Computed values

Task: estimate the PET-OMat-S (machine-learned potential) result for cubic VCu (space group Pm3̄m) (remark: without LO-TO splitting).
Answer: maximum zone-center phonon frequency (no LO-TO splitting) 206 cm^-1

Q: What does DFT (LDA) give for rhombohedral ordered MgAl₀.₅In₁.₅O₄ (space group R3̄m) (remark: doubtful: it includes the strain energy of another functional's geometry)?
A: The formation energy is -2.5 eV/atom.

Q: What does GFN1-xTB (tight binding) give for rhombohedral ordered In₀.₅Al₀.₅P₀.₇₅As₀.₂₅ (space group R3m) (+1.5% biaxial strain in the (0001) plane)?
A: The lowest zone-center optical phonon frequency (negative if imaginary) is 23.92 cm^-1.

Task: estimate the DFT-PBEsol result for monoclinic ordered Hg₀.₂₅Zn₀.₇₅S₀.₅Se₀.₅ (space group Pm) (+3% uniaxial strain along [100], other dimensions held) (remark: without LO-TO splitting).
Answer: maximum zone-center phonon frequency (no LO-TO splitting) 305 cm^-1

Q: What does DFT-HSE06 give for cubic Pd₇Sb (space group Fm3̄m)?
A: The D(E) averaged from about 0.2 eV below to about 0.2 eV above EF is 0.750 states/eV per atom, the Hill shear modulus is 29.28 GPa, the VRH Young's modulus is 83.10 GPa, the C11 is 184.6 GPa, the C12 is 164.8 GPa and the C44 is 58.07 GPa.

Task: estimate the GFN1-xTB (tight binding) result for Pb5Se4Te (space group C2/m) (-0.75% uniaxial strain along [001]) (remark: without LO-TO splitting).
Answer: maximum zone-center phonon frequency (no LO-TO splitting) 179 cm^-1

Q: What does rev-vdW-DF2 give for hexagonal Hf₄GeC₂S (space group P6̄m2)?
A: The mean atomic volume is 15 Å3/atom.

Task: estimate the HSE12s+SOC result for orthorhombic TaNbRu (space group Fmmm).
Answer: D(E) averaged from about 0.2 eV below to about 0.2 eV above EF 0.714 states/eV per atom

Task: estimate the PET-OMAD-S (machine-learned potential) result for BSi2Sb (space group I-42d).
Answer: lowest zone-center optical phonon frequency (negative if imaginary) 112.6 cm^-1

Q: What does PET-OMAD-S (machine-learned potential) give for tetragonal MgSnHg₂S₄ (space group I4̄2m) (remark: doubtful: the cell is unstable against strain in DFT)?
A: The C11 is 60.53 GPa, the C12 is 52.28 GPa, the C13 is 46.59 GPa, the C33 is 55.79 GPa and the C44 is -36.44 GPa.

Q: What does HISS give for hexagonal ScHfSnN (space group P6̄m2)?
A: The D(E) averaged from about 0.2 eV below to about 0.2 eV above EF is 0.283 states/eV per atom.

Task: estimate the WC result for rocksalt BaO (at 2 GPa).
Answer: mean atomic volume 20 Å3/atom